First-principles data

monoclinic GaAl₃N₄ (#8), mobile holes (h⁺) by PBEsol on HSE06 bands with spin–orbit coupling -> maximum phonon energy 110 meV
tetragonal Hf₂Ga (#140) by DFT-r2SCAN -> maximum phonon energy 29 meV
tetragonal YNi₄As₂ (#136) by DFT-r2SCAN -> maximum phonon energy 35 meV
γ-magnesium orthogermanate, mobile holes (h⁺) by PBEsol on HSE06 bands with spin–orbit coupling -> maximum phonon energy 100 meV